{"formula": "Rb3Mn3O2F8", "sg": "Amm2", "xc": "r²SCAN+U", "atomic volume [Å3/atom]": 14.6}
{"formula": "tetragonal MgRuRhH5", "sg": "P4mm", "xc": "r2SCAN meta-GGA", "atomic volume [Å3/atom]": 8.6}